First-principles data

cubic Pd3Ge (#221), on the lattice of Pd3Sn by PET-MAD-S 1.6 (machine-learned potential) (remark: without LO-TO splitting) → highest Γ-point phonon frequency 180 cm^-1
orthorhombic ordered InP0.8As0.2 (#44) by DFT-r2SCAN (remark: without LO-TO splitting) → highest Γ-point phonon frequency 335 cm^-1
monoclinic MgWS4 (#13), -4.5% biaxial strain in the (100) plane, other dimensions held by PET-MAD-S 1.6 (machine-learned potential) (remark: without LO-TO splitting) → highest Γ-point phonon frequency 498 cm^-1
trigonal BaZrAs2O8 (#164) by DFT-r2SCAN (remark: without LO-TO splitting) → highest Γ-point phonon frequency 994 cm^-1
tetragonal LuZrZnCd (#139) by PET-MAD-S 1.6 (machine-learned potential) (remark: without LO-TO splitting) → highest Γ-point phonon frequency 167 cm^-1
CsPtH2 (Cmcm), on the lattice of FrPtH2 by PET-MAD-S 1.6 (machine-learned potential) (remark: without LO-TO splitting) → highest Γ-point phonon frequency 1561 cm^-1
tetragonal Ca2InGaN2 (#99), at 9 GPa by DFT-PBEsol (remark: without LO-TO splitting) → highest Γ-point phonon frequency 731 cm^-1
InY2AlN4 (I-4) by DFT-PBEsol (remark: without LO-TO splitting) → highest Γ-point phonon frequency 617 cm^-1
Ir2Al3 (I4/mmm) by HSEsol (remark: without LO-TO splitting) → highest Γ-point phonon frequency 431 cm^-1
RhMn (Pm-3m), on the lattice of RhGa by MACE-MPA-0 (machine-learned potential) (remark: without LO-TO splitting) → highest Γ-point phonon frequency 201 cm^-1
trigonal K3ClI2 (#164) by DFT-PBEsol (remark: without LO-TO splitting) → highest Γ-point phonon frequency 150 cm^-1
rhombohedral GaAlNP (#160) by DFT-r2SCAN (remark: without LO-TO splitting) → highest Γ-point phonon frequency 694 cm^-1
tetragonal Lu4Ir2AgAuC2 (#139) by MACE-MPA-0 (machine-learned potential) (remark: without LO-TO splitting) → highest Γ-point phonon frequency 905 cm^-1
tetragonal AgCuIn2Te4 (#82) by PBE0 (remark: without LO-TO splitting) → highest Γ-point phonon frequency 173 cm^-1
trigonal Pt7Ni2 (#162) by MEAM (force field) (remark: without LO-TO splitting) → highest Γ-point phonon frequency 200 cm^-1
hexagonal AuSn (#187), on the lattice of AuAl by PET-OMat-S (machine-learned potential) (remark: without LO-TO splitting) → highest Γ-point phonon frequency 200 cm^-1
KH2SI (Pmma) by PET-OMat-S (machine-learned potential) (remark: without LO-TO splitting) → highest Γ-point phonon frequency 2461 cm^-1
tetragonal YAg2Zn2 (#139), +1.2% biaxial strain in the (110) plane by DFT-HSE06 (remark: without LO-TO splitting) → highest Γ-point phonon frequency 215 cm^-1
tetragonal AgGa3As2Se2 (#115), -1.2% biaxial strain in the (110) plane by DFT-r2SCAN (remark: without LO-TO splitting) → highest Γ-point phonon frequency 279 cm^-1
monoclinic NaHTe (#11) by DFT-PBEsol (remark: without LO-TO splitting) → highest Γ-point phonon frequency 1947 cm^-1
Sc2In3Ga3N8 (P3m1) by DFT-PBEsol (remark: without LO-TO splitting) → highest Γ-point phonon frequency 687 cm^-1
orthorhombic SnPtS2Se2 (#44) by DFT-PBEsol (remark: without LO-TO splitting) → highest Γ-point phonon frequency 318 cm^-1
rhombohedral In4PAsSb2 (#160), at 2 GPa by MACE-MPA-0+D3(BJ) (machine-learned potential) (remark: without LO-TO splitting) → highest Γ-point phonon frequency 302 cm^-1
Ca6Si2O (Fm-3m) by DFT-HSE06 (remark: without LO-TO splitting) → highest Γ-point phonon frequency 365 cm^-1